Cu<sub>2</sub>GeSSe<sub>2</sub> (space group Cmc2<sub>1</sub>, #36) by GGA-PBEsol -> mean atomic volume 20.0 A^3/atom
intermetallic Sc<sub>3</sub>NiZn<sub>2</sub> (space group P-3m1, #164) by r²SCAN -> mean atomic volume 17.5 A^3/atom
AlInSi<sub>2</sub>Te<sub>6</sub> (space group P312, #149) by PBEsol+D3 -> lowest zone-center optical phonon frequency (negative if imaginary) 47.80 cm-1
intermetallic Sc<sub>4</sub>CoAg<sub>3</sub> (space group P4/mmm, #123), under uniaxial strain of +2.4% in the [001] direction by EV93 -> calculated band gap 0.00 eV
gadolinium yttrium arsenide GdYAs<sub>2</sub> (space group R-3m, #166) by GGA-PBEsol -> formation energy per atom -1.57 eV per atom
tantalum tungsten telluride Ta<sub>4</sub>WTe<sub>10</sub> (space group R3m, #160) by rev-vdW-DF2 -> density of states N(E) averaged over approximately E<sub>F</sub> ± 0.4 eV 0.588 states/eV per atom
MgHg<sub>2</sub>Hf<sub>3</sub>Ti<sub>3</sub>Ag<sub>3</sub> (space group Cmm2, #35) by optPBE-vdW -> density of states N(E) averaged over approximately E<sub>F</sub> ± 0.4 eV 0.671 states/eV per atom
intermetallic Hf<sub>2</sub>Ni<sub>3</sub>CuGa<sub>2</sub> (space group P3m1, #156), under uniaxial strain of +1.5% in the [0001] direction by PET-OMat-S (machine-learned potential) -> E<sub>strain</sub> 1.750 meV atom⁻¹, stress along the uniaxial loading direction (positive for tension) 2.548 GPa
intermetallic TiRuRhIn (space group F-43m, #216) by WC -> density of states N(E) averaged over approximately E<sub>F</sub> ± 0.2 eV 0.157 states/eV per atom, mean carrier speed at the Fermi energy 3.344 10⁵ m/s
ilmenite zinc metastannate by r²SCAN -> electron effective mass m* 0.22 m₀
intermetallic YCu<sub>4</sub>Al<sub>2</sub> (space group I4/mmm, #139), -2.4% isotropic strain within the (001) plane by PET-MAD-S 1.6 (machine-learned potential) -> mean atomic volume 14.2 A^3/atom
CaLa2Ag6 (space group P6/mmm), -2.4% uniaxial strain along [11-20] by PET-OMat-S (machine-learned potential) -> mean atomic volume 24.8 A^3/atom